DFT results

Formula & System & Functional & Remark & Binding energy for (Si(Hf)–F(i))′′′ formed from Si(Hf)′′ + F(i)′ (positive = bound) [eV] \\
\hline
m-hafnia & Hf-site Si paired with F in an interstitial position & PBE0 & some electrons of Si_Hf–F_i(-3) may be the host's own; Si_Hf–F_i can rearrange into a lower defect; some electrons of Si_Hf(-2) may be the host's own; F_i can rearrange into a lower defect & 0.07 \\